{"formula": "low quartz (silicon dioxide)", "case": "complex formed by Sn at the Si position and Zr at the Si position, most stable geometry for each charge state", "xc": "HSE06 hybrid DFT", "remark": "the pair may not be bound; the supercell may bias an open shell's anisotropy; not checked against measurements", "(+1/0) charge transition level above the VBM at -1.5% hydrostatic volume change [eV]": 0.464, "(+1/0) charge transition level above the VBM at +1.5% hydrostatic volume change [eV]": 0.319, "(+1/0) charge transition level above the VBM at -2% biaxial strain in the (001) plane [eV]": 0.578, "(+1/0) charge transition level above the VBM at +2% biaxial strain in the (001) plane [eV]": 0.161, "(+1/0) charge transition level above the VBM at -1% strain under uniaxial stress along [100], most favorable defect orientation [eV]": 0.455, "(+1/0) charge transition level above the VBM at +1% strain under uniaxial stress along [100], most favorable defect orientation [eV]": 0.336}
{"formula": "alpha-aluminium oxide", "sg": "R3̄c, no. 167", "case": "complex formed by La at the Al position and a native O interstitial, charge -1, spin 1/2, about C1 symmetry, nucleus: La with 10 O at 2.16 to 2.97 Å, part of the defect, 2.44 Å from the atom with the most spin", "xc": "PBEsol on HSE06 geometries", "remark": "this charge is never the stable one; the isotropic part lacks core polarization", "¹³⁹La isotropic hyperfine coupling constant [MHz]": -4.07, "anisotropic HF constant b of ¹³⁹La (defined by A∥ = a + 2b) [MHz]": 4.20}
{"formula": "dissociation of adsorbed Si₃H₈ into SiH₃SiH₂SiH₂* and H* on Si-terminated Mo₃Si(110) bearing 3.0 CO per nm²", "case": "periodic surface cell of 1.35 square nanometres", "xc": "harmonic transition-state theory on rev-vdW-DF2", "remark": "this method missed its lab check on clean surfaces' barriers", "common logarithm of the rate constant of the back reaction in s⁻¹ per site, at 300 °C and unit coverages": 11.5, "common logarithm of the reaction probability per surface collision from the gas phase at 300 °C, layer blocking not included": 0.0}
{"formula": "fluorinated bixbyite Y2O3(111), with 9.3 F per nm²", "case": "etch step *YF3 + *O + HF(g) + H2O(g) → *YF3-F + *O-H + H2O(g) (HF splitting its H-F bond over YF3 and O, with H2O as the proton's relay), 1.94 nm² cell", "xc": "HSE06-D3(BJ)//r2SCAN+rVV10", "remark": "one edge is a state of the slab's back; the surface has many forms, and lower ones may exist", "lowest unoccupied energy level of the slab relative to vacuum after the reaction step and removal of any gaseous product [eV]": -2.40}
{"formula": "InGaZnO4 (R3m) with Ge on 11.1% of the Zn sites (1.4×10²¹ cm⁻³)", "case": "crystal with Ga and Zn in separate layers, periodic array of neutral dopants, at the undoped r2SCAN lattice, site symmetry m, no spin-orbit coupling", "xc": "HSE06 on r2SCAN geometries", "remark": "this method missed its lab check", "Burstein–Moss shift of the undoped host at the same electron concentration in the rigid-band approximation [eV]": 1.902, "optical effective mass of the undoped host in the rigid-band approximation at the same electron concentration [m0]": 0.619, "unscreened plasma energy of the undoped host in the rigid-band approximation at the same electron concentration [eV]": 2.46}
{"formula": "monoclinic zirconium oxide", "sg": "P2₁/c, no. 14", "case": "Pb at the Zr position, total spin moment of 1 μB in the +1 charge state and 0 μB in the 0 charge state", "xc": "DD-r2SCAN", "remark": "the host also self-traps holes; from an extrapolated curve; such barriers missed their lab check, and real ones can be far lower", "classical activation energy for hole capture at charge 0, from the CC diagram [eV]": 0.05, "activation barrier for capture of a hole at charge 0, Marcus model [eV]": 0.08}
{"formula": "elementary step Ni(CO)₄* → Ni(CO)₃* + CO* on NiAl(110) (Al/Ni termination) precovered with 4.3 CO per nm²", "case": "periodic surface cell of 0.94 square nanometres", "xc": "r2SCAN+rVV10//rev-vdW-DF2", "remark": "the same calculation in rev-vdW-DF2 missed its lab check on clean surfaces' barriers; any barrier to entering the layer is left out", "apparent activation energy relative to the gas-phase reactant [eV]": -1.84}
{"formula": "O-transfer step from adsorbed CCCH(O)O to the Ir(100) surface, CCCH(O)O* → CCCHO* + O*", "xc": "optB88-vdW//rev-vdW-DF2", "remark": "not checked against measurements", "reaction energy relative to isolated adsorbed species, without coadsorbate interactions [eV]": -0.78}